## tetragonal Al$_3$ZnPt$_4$Sr$_2$ (P$\bar{4}$m2)
r²SCAN results
atomic volume: 19.7 Å^3/atom

## In3AlF6 (Fm-3m)
r²SCAN results
electron density-of-states effective mass: 1.7 m_e
effective density of states at the conduction band edge at 300 K: 5.7e+19 cm^-3
energy separation between the two lowest conduction bands: 0.84 eV
hole effective mass: 8.7 m_e
m*$_{DOS}$,h: 8.3 m_e
valence band effective density of states N$_v$ at 300 K: 6e+20 cm^-3

## C12H10N2S6 (P-1)
r²SCAN+rVV10 results
number of electrons in occupied 3p states per S atom: 3.8
centre of gravity of the occupied S 3p states with respect to the top of the valence band: -4.68 eV

## Ni2HfAl (P63/mmc)
r²SCAN results
average interband contribution to Im(ε) in the 800–2500 nm range: 23

## cubic AlCr$_6$Ge (Pm$\bar{3}$)
r²SCAN results
remark: With all its spins parallel, the crystal lies 96 meV per spin above this order in r2SCAN, which is far less than in the model. So its spins don't follow the model, and none of these values can be relied on
mean local plus induced spin moment per Cr atom: 2.28 μ_B

## CaMnNiP2 (calcium manganese nickel phosphide) (I-4m2, No. 119)
r²SCAN results
L* value: 70
CIELAB a*: 0.00
CIELAB b*: 1
C*: 1

## monoclinic C$_7$H$_{14}$AgF$_3$O$_3$S$_4$Si (P2$_1$)
r²SCAN+rVV10 results
ΔH$_f$: -0.49 eV per atom

## SrFeRuGe2 (strontium iron ruthenium germanide) (I-4m2, No. 119)
r²SCAN results
ħω_p: 3.34 eV
rms electron group velocity at E$_F$: 4.60 ×10⁵ m/s
resistivity–mean free path product (ρλ): 21.4 ×10⁻¹⁶ Ω m²
minimum unscreened plasma frequency: 3.11 eV
maximum Drude plasma frequency: 3.45 eV
product of resistivity and electron mean free path along the most favourable axis: 18.4 ×10⁻¹⁶ Ω m²

## orthorhombic Sn$_3$B$_3$O$_7$F (Pna2$_1$)
r²SCAN results
modulus of rigidity: 16.3 GPa
Young's modulus: 40.7 GPa
Poisson's ratio ν: 0.25
calculated density: 3.91 g/cm3
B: 26.1 GPa
elastic anisotropy (universal index): 0.54

## tetragonal Ag$_3$SrSi (P4/nmm)
r²SCAN results
hyperbolic bandwidth: 0.00 eV
average interband contribution to Im(ε) in the 800–2500 nm range: 16

## tetragonal GaY$_2$La (P4/mmm)
r²SCAN results
absorptive part of the interband relative permittivity at 3 eV: 12
absorptive part of the interband relative permittivity at 5 eV: 4.5

## CaPb2PtO6 (Cmmm)
r²SCAN results
number of electrons in occupied 2p states per O atom: 5.0
occupied O 2p band centre relative to E$_F$: -3.78 eV